First-principles data

crystal; space group; system; functional; result
KAsF6(0 1 0) slab; C2/m; 3.8 Å film; LDA; ionization energy 9.5 eV
ZrPtZn2(1 1 0) slab; F-43m; 4.5 Å film; HSE06; density of states within about 0.2 eV of the Fermi energy 0.522 states/eV per atom
Sc6PtCu5(0 1 0) slab; Cmmm; 13.6 Å film; r2SCAN+SOC; density of states within about 0.2 eV of the Fermi energy 0.737 states/eV per atom
SrAuAg2; R3m; -; r²SCAN; "density of states within about 0.2 eV of the Fermi energy 0.310 states/eV per atom; mean Fermi velocity ⟨vF⟩ 8.240 10⁵ m/s"